compound & space group & functional & remark & result \\
\hline
Ba2AlSbSe5 & Cmc21 & r²SCAN+rVV10 & - & maximum phonon wavenumber 393 cm⁻¹; highest LO phonon frequency at Γ 393 cm⁻¹; average phonon frequency ⟨ω⟩ 132 cm⁻¹; Debye temp. (from avg. phonon frequency) 253 K; largest gap in the phonon spectrum 49 cm⁻¹; energy of zero-point lattice vibrations 24.5 meV/atom \\
C14H20Cl2N2Na2O7S2 & C2 & r²SCAN and r²SCAN+rVV10 & signs depend on the cell's orientation & r43 (ionic) -0.46 pm/V; r32 (ionic) -0.18 pm/V; r41 (ionic) 0.38 pm/V; r22 (ionic) -0.17 pm/V; r61 (ionic) -0.05 pm/V; r63 (ionic) 0.05 pm/V \\